TiO2 (anatase, 8 f.u.) with B on 1 of the Ti sites and 1 H in interstitial positions, minimum-energy configuration among those examined, no residual stress, sp. gr. P1, anatase parent-cell axes (a ≤ b), monodomain at constant strain and 0 K by r²SCAN+rVV10 with PBEsol's Born charges and ε∞ (remark: this method missed its lab check; the cell is polar, so this may be a frozen ferroelectric's response) -> lowest principal static k-value 19.6, intermediate principal value of the static permittivity tensor 46.0, ε_static (largest eigenvalue) 53.0
PbTiO3 with the perovskite structure, (001) film at +1% biaxial strain, space group Amm2, pseudocubic axes a ≤ b, single domain at 0 K and fixed strain by DFT-PBEsol (remark: the same calculation in r2SCAN+rVV10 missed its lab check; the cell is polar, so this may be a frozen ferroelectric's response) -> lowest principal static k-value 29.2, intermediate principal value of the static permittivity tensor 172, ε_static (largest eigenvalue) 401
rutile TiO2 with 2 Ti replaced by La and 1 oxygen vacancy in a supercell of 8 formula units, lowest-energy configuration found, relaxed to zero stress, space group P1, ideal rutile axes with a ≤ b, single domain at 0 K and constant strain by r²SCAN+rVV10 with PBEsol's Born charges and ε∞ (remark: this method missed its lab check; the rutile cell is probably only metastable; the rutile cell is partly reconstructed; undoped rutile TiO2 comes out much too soft) -> lowest principal static k-value 13.7, intermediate principal value of the static permittivity tensor 25.6, ε_static (largest eigenvalue) 32.0
CdZrO3 with the perovskite structure, zero-stress R3c structure, a_pc ≤ b_pc ≤ c_pc, single domain, fixed strain, T = 0 K by r²SCAN+rVV10 with PBEsol's Born charges and ε∞ (remark: not checked against measurements) -> lowest principal static k-value 24.3, intermediate principal value of the static permittivity tensor 24.3, ε_static (largest eigenvalue) 32.6
rutile TiO2 with 1 Hf for Ti in 8 formula units, (110) film clamped to the lattice of IrO2, space group Cm, the ideal rutile cell's axes a ≤ b, single domain at 0 K and fixed strain by DFT (LDA) (remark: the same calculation in r2SCAN+rVV10 missed its lab check; functionals give different space groups; for one orientation of the dopants; the cell is polar, so this may be a frozen ferroelectric's response; undoped rutile TiO2 comes out much too soft) -> lowest principal static k-value 119, intermediate principal value of the static permittivity tensor 203, ε_static (largest eigenvalue) 351
rutile TiO2 with 1 Ti replaced by Al and 1 interstitial hydrogen in a supercell of 8 formula units, lowest-energy site configuration examined, film of (001) orientation biaxially strained to -2%, P1 space group, axes as in ideal rutile with b ≥ a, single domain at 0 K with the cell held fixed by DFT-PBEsol (remark: the same calculation in r2SCAN+rVV10 missed its lab check; undoped rutile TiO2 comes out much too soft) -> lowest principal static k-value 69.4, intermediate principal value of the static permittivity tensor 139, ε_static (largest eigenvalue) 214
TiO2:Si (rutile, 2 Si_Ti in 8 f.u.), one quasi-random Cm cell relaxed to zero stress and then held at fixed strain, undistorted rutile axes a ≤ b, single domain at 0 K by r²SCAN+rVV10 with PBEsol's Born charges and ε∞ (remark: this method missed its lab check; the cell is polar, so this may be a frozen ferroelectric's response; undoped rutile TiO2 comes out much too soft) -> lowest principal static k-value 49.3, intermediate principal value of the static permittivity tensor 61.7, ε_static (largest eigenvalue) 110
Zn-substituted SrTiO3 perovskite (1 Zn replacing Ti, 1 O vacancy, 8-f.u. cell), 0 K clamped monodomain response, lowest-energy atomic arrangement found, zero-stress geometry in P1, axes a_pc ≤ b_pc ≤ c_pc by r²SCAN+rVV10 with PBEsol's Born charges and ε∞ (remark: this method missed its lab check; a very soft mode makes the permittivity uncertain along one axis; functionals disagree over twofold along one direction; the cell is polar, so this may be a frozen ferroelectric's response; its symmetry isn't settled; omits the quantum motion that keeps real SrTiO3 non-polar) -> lowest principal static k-value 181, intermediate principal value of the static permittivity tensor 202, ε_static (largest eigenvalue) 830